With HSE06 hybrid DFT, we obtain for Cu in an interstitial position in O₀.₆₃₆₄La₀.₁₈₁₈Si₀.₁₈₁₈ glass (arithmetic mean over sites) (remark: this method failed its lab check; a learned potential made the glass; the carrier often lies away from the defect) a transition level above valence band (+3/+2) of 0.86 eV, a transition level below conduction band (+3/+2) of 4.98 eV, a transition level above valence band (+3/+1) of 1.40 eV and a transition level below conduction band (+3/+1) of 4.43 eV.